Simulation summary

Ga5AlP3As3 (P1), neutral P vacancy (site 2 of 3), 36-atom cell, from the pure elements; PBE (remark: doubtful: it includes the strain energy of another functional's geometry); energy of formation: 3.00 eV
Hf2Mn (Fd-3m), neutral Hf vacancy (14-fold site), 24-atom cell, Hf-rich; PET-OMat-S (machine-learned potential); energy of formation: 3.12 eV
cubic trisilicon tetranitride, neutral vacancy on the Si sublattice (VSi) (4-fold site), 28-atom cell, N-rich; SevenNet-0 (machine-learned potential); energy of formation: 7.01 eV
Sn₅SiGe₆ (P3m1, #156), neutral vacancy on the Ge sublattice (VGe) (site 4 of 6), 36-atom cell, from the pure elements; SevenNet-l3i5 (machine-learned potential); energy of formation: 0.78 eV